DFT results

4H-SiC (space group P63mc), Cl on C's site next to Ti on Si's site, 4H polytype, charge -1, spin 1, on the quasi-cubic site of C and the quasi-cubic site of Si, about Cs symmetry, nucleus: C with 3 Si at 1.81 to 1.82 Å and 1 Ti at 2.05 Å, 2.05 Å from the atom with the most spin, mean of 3 alike by HSE06 -> smallest-magnitude principal value of the ¹³C hyperfine tensor -3.82 MHz, intermediate-magnitude principal value of the ¹³C hyperfine tensor -6.73 MHz, largest-magnitude principal value of the ¹³C hyperfine tensor -8.87 MHz, core-polarization correction to the ¹³C Fermi-contact hyperfine coupling -0.02 MHz